Computed values

## CaO, H replacing O, 1 in 27
GGA-PBEsol results
ΔE_sub: 6.03 eV

## Cd2GeSe4 in I-42m
HSE results
volume per atom: 29.0 Å^3/atom

## MgTi2Pd4Zn in R-3m, neutral Pd-on-Mg antisite, 32-atom cell, from the pure elements
SevenNet-l3i5 (machine-learned potential) results
formation energy: 0.30 eV

## Ba4PdCuZn2 in P-6m2
HSE results
electronic density of states near the Fermi level (within about 0.4 eV): 0.736 states/eV per atom